DFT results

## reaction Ru(chd)(CO)3* → Ru(chd)(CO)2* + CO* on Ru(10-15) precovered with 11.8 H per nm², 1.69 nm² cell, chd: 1,3-cyclohexadiene
harmonic transition-state theory on optB88-vdW//rev-vdW-DF2 results
remark: the same calculation in rev-vdW-DF2 missed its lab check on clean surfaces' barriers; no saddle, as the path falls straight to the products; may be too fast, as any rise to the separated fragments isn't counted
log10 of the reaction probability per collision from the gas (300 °C, if the layer doesn't block it): 0.0

## the reaction H2O* → OH* + H* on Rh(111) precovered with 1.3 hfac per nm², 1.57 nm² cell, hfac: hexafluoroacetylacetonate
harmonic transition-state theory on RPBE//rev-vdW-DF2 results
remark: any barrier to entering the layer is left out
log10 of the reaction probability per collision from the gas (300 °C, if the layer doesn't block it): -10.0

## bond-breaking step MoF6* → MoF5* + fluorine adatom on molybdenum (110) with a preadsorbed CO density of 10.7 nm⁻², supercell area of 1.12 nm²
harmonic transition-state theory on rev-vdW-DF2 results
remark: this method missed its lab check on clean surfaces' barriers; any barrier to entering the layer is left out; may be too fast, as any rise to the separated fragments isn't counted
log10 of the reaction probability per collision from the gas (300 °C, if the layer doesn't block it): -5.2